formula & space group & case & method & Seebeck coefficient S at T = 900 K and doping concentration 1e+18 cm⁻³ [uV/K] & Seebeck coefficient S at T = 900 K and doping concentration 1e+19 cm⁻³ [uV/K] & Seebeck coefficient S at T = 900 K and doping concentration 1e+20 cm⁻³ [uV/K] & Seebeck coefficient S at T = 900 K and doping concentration 1e+21 cm⁻³ [uV/K] \\
\hline
BaLaAuTeSe$_{2}$ & Cmcm & n-type carriers & r²SCAN with spin–orbit coupling & -660 & -463 & -268 & -89 \\